crystal; symmetry; case; method; remark; result
Y4NiPt3Sb4; P-43m; -; PBE; doubtful: the gap is so narrow that the bands may be inverted; electron band mass 0.80 m_0
GeBiSbTe4; -; Hf_{Sb} defect in a sheet, on 1 of 4 sublattice sites; PBEsol; -; "lattice parameter a 4.216 Å; separation of the outermost nuclei along the surface normal 11.01 Å; ⟨d⟩ from the doped site to its 6 NNs 2.888 Å; areal strain based on area per atom -0.060 %"
CaBe2Ge2; P4/nmm; (100) face, d_slab = 4.0 Å; MACE-MPA-0 (machine-learned potential); -; surface formation energy 0.8 J m⁻²
LaNi2P2; I4/mmm; S_{P} defect, 10% S substitution; LDA; -; DOS near E_F (about ±0.4 eV) 0.637 states/eV per atom
NbSi2; P3_212; N_{i}^{0} defect, 27 atoms/cell; PBE; -; DOS near E_F (about ±0.4 eV) 0.303 states/eV per atom
CSi5; C2/m; -; PET-OMAD-S (machine-learned potential); -; formation energy 0.4 eV per atom
GeSiO4; C222_1; -; PBEsol; -; "mean electronic dielectric constant ε_∞ 2.580; directionally averaged long-wavelength refractive index 1.606"
Cd5HgS3TeSe2; Pm; -; PBE+rVV10L; doubtful: the gap is so narrow that the bands may be crossed or inverted; calculated bandgap 0.0 eV